DFT results

## Ir in Fm-3m, He trapped at a vacancy, vacancies in equilibrium, under 1 bar of He, if no compound forms
r2SCAN+rVV10 on rescaled r2SCAN geometries results
remark: not checked against measurements
log10 of the helium solubility (atoms per host atom) at 100 °C: -51.7
log10 of the helium solubility (atoms per host atom) at 400 °C: -31.5
log10 of the helium solubility (atoms per host atom) at 800 °C: -22.1

## lone chromium adatom on suspended monolayer 1H-WSe2 with a tungsten monovacancy, adatom arriving from the upper side, at its relaxed position, 80-atom periodic layer
HSE06+rVV10 on r2SCAN+rVV10 geometries results
E_HOMO vs. vacuum level on the side with the atom: -5.51 eV
LUMO level, with the atom-side vacuum level as zero: -4.14 eV

## C* on Ru(0001), C coverage 1.7 atoms/nm², lowest-energy site
rev-vdW-DF2 results
height of C relative to the top atomic plane of the clean surface: 1.06 Å
minimum C–Ru interatomic distance: 1.93 Å
partial charge on C from Bader analysis: -0.58 e

## 4H-SiC in P63mc, B on Si's site next to interstitial H, 4H polytype, charge -1, spin 1/2, on the hexagonal site of Si, about C3v symmetry, nucleus: Si with 4 C at 1.88 to 1.89 Å, 4.77 Å from the atom with the most spin, mean of 3 alike
r2SCAN on HSE06 geometries results
remark: the isotropic part lacks core polarization
Si-29 contact hyperfine constant: -10.2 MHz
²⁹Si anisotropic HFCC A_aniso (A∥ = A_iso + 2A_aniso): 0.12 MHz